Simulation summary

zinc germanium dinitride (Pna2₁) (temperature: 300) was studied in Boltzmann equation in PET-MAD, on a structure that the potential relaxed and DFT didn't, where its direction-averaged lattice thermal conductivity at 300 K from the phonon BTE with a machine-learning interatomic potential equals 66.52 W m-1 K-1, its largest principal value of the lattice thermal conductivity tensor at 300 K (machine learning interatomic potential, phonon BTE) equals 70.08 W m-1 K-1, its lattice thermal conductivity along the least conductive direction at 300 K (BTE, machine-learned potential) equals 62.64 W m-1 K-1, its max/min LTC anisotropy at 300 K (MLIP-BTE) equals 1.12, its average isotopically pure lattice thermal conductivity at 300 K (BTE, machine-learning potential) equals 72.51 W m-1 K-1 and its MLIP-predicted mean relative line width of the phonon modes at 300 K from the Peierls-Boltzmann equation equals 0.70 %.